Simulation summary

According to r2SCAN ΔSCF, an O atom (neighbours Ga at 2.02 Å (which has 5 O), In at 2.08 Å (5 O), In at 2.10 Å (5 O), Zn at 2.40 Å (5 O); 2.55 Å from the defect) at an O vacancy with one H 2.2 Å away (charge -1; as H on metal; the missing O was bonded to 1 In, 1 Ga and 1 Zn; the metals nearest to the vacant site are In at 1.6 Å, Ga at 1.7 Å, Zn at 2.5 Å, Zn at 2.7 Å and Ga at 3.7 Å) in non-crystalline InGaZnO4 (remark: not checked against measurements; a learned potential made the glass; metals trap two of the electrons, and in HSE06 such forms are almost never as stable as charge +1; without the cell's charged background, about 0.2 eV higher per unit of positive charge) has an E_B(O 1s) − ⟨E_B(O 1s, defect-free film)⟩ of -0.50 eV.
According to HISS, Pd on Ge's site in diamond-cubic Ge (Fd-3m) (net spin 1 μB at charge -1 and 0 μB at charge -2) (remark: the spin is unsure; such values missed their lab check) has a FWHM at 0 K of the luminescence from electron capture by a centre of charge -1 of 0.07 eV.
At the ωB97M-V/C-PCM//B3LYP-D4 level, the aqueous cleavage of the Si-H bond of Si-H at a corner of a ten-atom cage cut from silicon and capped with H, as on a (111) face (a cluster model of silicon) by OH⁻ with N(CH3)4⁺ (1 M pre-complexed etchant, +3 explicit H2O, associative route) (remark: this method missed its lab check; the change with temperature is unreliable) shows a common logarithm of the transition-state theory (TST) rate per bond per second with 1 molar pre-associated etchant at 80 °C of 0.5.
According to r2SCAN, B on Si's site next to Si on Hf's site in HfSiO4 (I41/amd) (charge -1) (remark: such values missed their lab check) has an O 1s binding-energy shift from the defect-free crystal in the initial-state approximation (average of 2 atoms 4.3 Å from the defect center) of -1.19 eV and a ΔE_B(O 1s) w.r.t. perfect bulk (initial-state approx., 1 atom, 6.2 Å from defect center) of -0.47 eV.
According to rev-vdW-DF2, Ir(acac)3 adsorbed on B-precovered Ir(211) (2.2 B/nm²) (1.82 nm² cell, acac: acetylacetonate) (remark: this method missed its lab check on clean surfaces) has an adsorption energy (negative values indicate binding) of -2.99 eV and a weakening of adsorption relative to the clean surface (positive if weaker) of 0.23 eV.
According to PBEsol ΔSCF on r2SCAN+rVV10 geometries, a C atom (in C2H4O; bonded to H, O and C, and to C of the surface) of reacted MeCHO (turned into C3H7O (with CH3 from the slab, on Si)) on amorphous SiO2 surface with OSiMe3 and OH densities of 2.1 and 2.1 nm⁻², respectively (areal coverage of 0.69 per square nanometer) (remark: not checked against measurements; one small patch, and a learned potential made the glass; the surface is metastable, as it has a lower form; other products may be lower) has a core-level C 1s binding-energy shift (relative to C bonded to H, O and C in gaseous MeCHO) of -2.72 eV.
At the r2SCAN level, the P6₃mc phase of InN with 1.39% of its nitrogen atoms replaced by tellurium (4.5×10²⁰ cm⁻³) (periodic charge-neutral doping, pristine r2SCAN lattice constants, SOC not included) (remark: not checked against measurements) shows a dopant-induced VB edge shift (host-core reference) of -0.004 eV, a spectral weight retained by the valence band edge of 97 % and a Te share of the VB edge of 1.4 %.
At the ωB97X-D3(BJ) level, the gas-phase ligand exchange Sc(Me-amd)Cp2 + BH3 → ScHCp2 + BH2N(C(CH3)(NCH3))(CH3) (Me-amd: N,N'-dimethylacetamidinate) shows an entropy change at 298 K and 1 bar from the separated reactants to the singlet activated complex of step 2 of 2 of -182.7 J/(mol K) and a ZPE(TS) − ΣZPE(separated reactants) for step 2 of 2 on the singlet path of 12.0 kJ/mol.